First-principles data

Compound; Method; Elastic Debye temperature θD [K]; expt.
WZ indium monophosphide; WC; 291.4; InP (zincblende, F-43m): Debye temperature = 321 K (300 K)